Simulation summary

Within DFT (r2SCAN), Ag16Ga8AlB7Se32 (1 0 1) (I-4) is found to have a surface energy of 0.38 J/m².